BaO6Cl2 (Fdd2), N substituting for O (site 2 of 3), 1 in 24 by HSE => cell length a 11.97 Å, unit-cell parameter b 13.44 Å, lattice parameter c 7.811 Å, average distance from the dopant atom to the nearest neighboring atom 1.487 Å, change in average atomic volume 0.671 %
ZrSeTe, As_Se center in a sheet, 1 out of 12 by r2SCAN+D3(BJ)-ATM (remark: doubtful) => substitutional energy 1.43 eV
CaCo2P2 (P4/nmm, #129), (100) surface plane, slab thickness = 15.4 Å by GGA-PBEsol => work function 3.89 eV
Hf2CuNi5 (Pmm2, #25) by GGA-PBEsol => cell volume per atom 12.7 Å³/atom
CoPdNi (P3m1, #156) by EAM (force field) => bulk modulus K 156 GPa
RbAg2AuSe2 (C2/m, #12) by HSE => modulus of rigidity (Hill average) 5.58 GPa, Hill-averaged Young's modulus 14.16 GPa, excess enthalpy over a mechanical mixture of P-3m1 RbAg3Se2 and P-3m1 RbAu3Se2 -13.78 meV/atom, polycrystalline Poisson's ratio ν (Hill average) 0.268, polycrystalline longitudinal sound velocity 1.789 km/s, transverse acoustic velocity vT in polycrystalline form 1.008 km/s
Sc4RuCo (I422, #97), (100) surface plane, slab thickness = 12.5 Å by HSE => calculated VBM–CBM gap 0.00 eV
ScZrZn2 (Cmcm, #63), (010) surface plane, slab thickness = 14.0 Å by HSE => work function 4.05 eV
ScSbSe (P4/nmm, #129) by PET-OMat-S (machine-learned potential) => bulk modulus K 53 GPa
BeHg2Te3 (Cmc2_1, #36) by GGA-PBEsol => lowest optical-branch frequency at the BZ center (negative for an imaginary mode) 23.62 cm-1
Ta2Nb3Te4 (Cm) by MACE-MPA-0 (machine-learned potential) => bulk modulus K 88 GPa
SrMg4La5 (P4/mmm), Zr substituting for La (8-fold site), 1 in 20 by r2SCAN+SOC => density of states within about 0.4 eV of the Fermi energy 1.095 states/eV per atom
CaZrNbVO8 (I-4m2, #119) by GGA-PBEsol => Debye temperature from elastic constants 470.2 K
Au5Cu (P4/mmm), (110) surface, 6.1 Å film by r2SCAN+SOC => surface energy 1.21 J m-2
Ca2Rh (I4/mcm) by optB86b-vdW => density of states within about 0.2 eV of the Fermi energy 0.587 states/eV per atom
NpPt (Cmcm, #63), (010) surface plane, slab thickness = 10.3 Å by DFT-LDA => net magnetic moment μ 1.99 μB/atom